Calculated properties

When substitutional Os on the Ir site at the 1/2⟨110⟩ edge dislocation in cubic Ir [Fm-3m, No. 225] (1/2⟨110⟩(111) slip system, dislocation line along ⟨112⟩, one defect every 9.4 Å along the dislocation) is calculated with PBEsol, the distance from Os to its nearest atom (at the core) is 2.59 Å, the Löwdin charge of Os (at the core) is 0.21 e, the distance of its best site from the core's centre is 1.3 Å and the excess Voronoi volume of its best site in the clean core is 5.8 %.